Simulation summary

Boltzmann equation in r2SCAN predicts that LiPr2OsO6 in P21/c has a fraction of the phonon thermal conductivity carried by interband tunneling at 300 K (r2SCAN BTE) of 9.21 % and a mean relative phonon linewidth at 300 K (r2SCAN) of 3.1 %.
HSEsol predicts that CuCd2GaTe4 in I-4 has a theoretical minimum direct band gap of 1.29 eV, a theoretical band gap with SOC of 1.03 eV, a ρ_calc of 5.99 g/cm³ and a decomposition energy ΔEd (compound minus competing phases) of 11 meV atom⁻¹.
phonons at Γ and the response to a field (r2SCAN+rVV10) predicts that Cu2GaBS4 in I-4 (temperature: 600, bands: hse06, carriers: holes, doping: 19) has an εs (AMSET input) of 9.5 and an effective polar optical phonon energy ħω_po of 43 meV.
r2SCAN, with independent particles predicts that TiNbAlC in P63mc has a film extinction coefficient at 365 nm of 2.47 and a film RI at 365 nm of 2.96.
r²SCAN predicts that TlBiSe2 in R-3m has a total magnetic moment per atom of 0.00 Bohr magnetons per atom.
HSE06 gives Y3Au3Sb4 in I-43d a formation energy of -0.95 eV atom⁻¹.
HSEsol predicts that Sn2Te3 in Pnma has a volume of 31.5 A^3/atom.
r²SCAN predicts that YTa2N4 in Pnma has a ρ_calc of 10.26 g/cm³, a decomposition energy ΔEd (compound minus competing phases) of 75 meV atom⁻¹, a cohesive energy of the solid of 7.09 eV atom⁻¹ and a DOS at the Fermi level of 0.28 per eV per atom.
linear response in r2SCAN predicts that Y3NiZn3Ge2 in P-62m has an electron-phonon mass enhancement parameter λ at the r2SCAN level, after any spin-orbit coupling correction of 0.36.
HSE06 predicts that CdAl4As4Se in R3m has a maximum directional lattice thermal conductivity κ_lat at T = 300 K (BTE with HSE06 force constants) of 21.46 W/m·K.
r2SCAN+rVV10 predicts that the (101) facet of Mg2Cd2TeSe3 in C2 has an IP of 6.13 eV.
r2SCAN+rVV10 predicts that Ni5SbTe2 in I4/mmm has a G of 32 GPa and a Young's modulus of elasticity of 79 GPa.